crystal & symmetry & case & method & remark & result \\
\hline
TlFeBr4 & Pnna & - & r2SCAN + SOC & - & orbital moments (spins along c, Fe) 0.067 μB; orbital moments (spins along b, Fe) 0.066 μB \\
CdZnTe2 & I-42d & Mn on Zn's site, in the growth that favours it most & r2SCAN+rVV10 with HSE06 band edges & - & formation energy with Fermi level in mid gap 0.08 eV \\
RbAuGeS3 & C2/m & - & r2SCAN+rVV10 & - & quadrupole coupling size (Au) 760 MHz; highest NQR line (Au) 380 MHz \\
Sc2Ge & P4/nmm & - & r²SCAN & - & Curie Weiss temperature 12 K \\
NiRhPdSn & I-4m2 & - & r2SCAN + SOC & - & magnetic anisotropy constant 0.12 MJ/m³; magnetic anisotropy energy 0.043 meV per magnetic atom \\
Ag2BeGeSe4 & I-4 & F on the Se site (F_Se) & HSE & - & transition level above valence band (+1/0) 0.57 eV; transition level below conduction band (+1/0) 1.13 eV; transition level above valence band (0/-1) 0.86 eV; transition level below conduction band (0/-1) 0.84 eV \\
Ba2InOsO6 & Fm-3m & - & r2SCAN + SOC & - & orbital moments (spins along c, Os) -0.101 μB; orbital moments (spins along c, O) 0.009 μB; orbital moments (spins along [110], Os) -0.101 μB; orbital moments (spins along [110], O) 0.009 μB \\
BiMg2FeO6 & R3 & - & r2SCAN + SOC & - & magnetic anisotropy constant 0.0017 MJ/m³; magnetic anisotropy energy 0.0012 meV per magnetic atom \\
MnAl3 & P4_2/mnm & - & r2SCAN + SOC & - & orbital moments (spins along c, Mn) 0.019 μB; orbital moments (spins along a, Mn) 0.017 μB \\
MgIr4 & I4/m & 193Ir Mössbauer spectrum & r²SCAN & - & quadrupole splitting (Ir) 1.23 mm/s; field gradient Vzz (Ir) 7.44 ×10²¹ V/m²; field gradient's asymmetry (Ir) 0.67 \\
WO(P2O7) & C2/m & interstitial Cu, in the growth that favours it most & r2SCAN+rVV10 with HSE06 band edges & further charges may be stable & formation energy with Fermi level at valence band top (charge +3) -4.39 eV; formation energy with Fermi level at valence band top (charge 0) 0.65 eV \\
Bi12GeO20 & I23 & Sb on the Ge site (Sb_Ge), growth conditions most conducive to defect formation & r2SCAN with HSE06 band edges & - & formation energy with Fermi level at valence band top (charge +1) -1.71 eV \\